First-principles data

crystal & symmetry & method & remark & result \\
\hline
hexagonal HfCr$_{6}$P$_{4}$ & P$\bar{6}$m2, #187 & HSE06 & without LO-TO splitting & maximum zone-center phonon frequency (no LO-TO splitting) 473 1/cm \\
mitrofanovite Pt$_{3}$Te$_{4}$ & - & TPSS & - & average DOS within approximately ±0.2 eV of the Fermi level 0.328 states/eV per atom \\
tetragonal MoCoNi$_{2}$ & P4/mmm, #123 & MACE-MPA-0 (machine-learned potential) & - & cell volume per atom 11.8 Å3/atom \\
Pd2Sn & P63/mmc & HSE03 & - & average DOS within approximately ±0.2 eV of the Fermi level 0.351 states/eV per atom \\